Rh2In3 in P-3m1, under 8 GPa pressure; r2SCAN+rVV10; density of states within about 0.2 eV of the Fermi energy 0.575 states/eV per atom
Na2Ni2PdSe4 in C2/m; r2SCAN+rVV10; E_mix (ref. Na2Pd3Se4 and Na2Ni3Se4, both Fmmm) -2.608 meV/atom
Ba2Sr2Zn in P4/mmm; AM05; density of states within about 0.2 eV of the Fermi energy 1.062 states/eV per atom
Mg3HgS4 in P-43m; PBEsol+D4; C44 25.68 GPa; Poisson's ratio (Voigt–Reuss–Hill average) 0.372; longitudinal acoustic velocity (polycrystalline average) 4.764 km/s; polycrystalline transverse sound velocity 2.147 km/s; θD from the mean sound velocity 254.3 K
Hf4CB3 in P4/mmm; r²SCAN; density of states within about 0.2 eV of the Fermi energy 0.403 states/eV per atom
BaRaCaSeO6 in F-43m; vdW-DF2; softest optical mode frequency at q = 0 (negative if unstable) 102.6 cm⁻¹
Ba2MnZn2P2O2 in I4/mmm; r²SCAN (remark: doubtful: two programs disagree under PBEsol); unit-cell edge length c 19.17 Å
Cd3Au2Zn in P4/mmm; PBEsol (remark: without LO-TO splitting); highest optical phonon frequency at Γ 151 cm⁻¹
Mo2Co in I4/mcm; PBEsol (remark: without LO-TO splitting); highest optical phonon frequency at Γ 334 cm⁻¹
Mg2Co3Ga in R-3m, (0001)-plane biaxial strain: +2%, cell clamped out of plane; r²SCAN (remark: without LO-TO splitting); highest optical phonon frequency at Γ 313 cm⁻¹
Na2Hf3ZrN6 in Cm; SOGGA; ε∞ (isotropic average) 7.758; mean long-wavelength refractive index 2.785
Na2Al2STeSe2 in C2; HSE06; calculated band gap 3.57 eV
zinc-blende AlP in F-43m, -1% uniaxial strain along [110]; PET-OMAD-S (machine-learned potential); mean atomic volume 20.4 A^3/atom
Hf2NbAg in P4/mmm; rev-vdW-DF2; mean atomic volume 19.4 A^3/atom
10H-ZnS in P63mc, +0.75% biaxial strain in the (11-20) plane; PBEsol; strain energy 0.941 meV/atom; mean biaxial stress (tension positive) 1.048 GPa
MgCuZn2 in P4/mmm; HSE06; calculated band gap 0.00 eV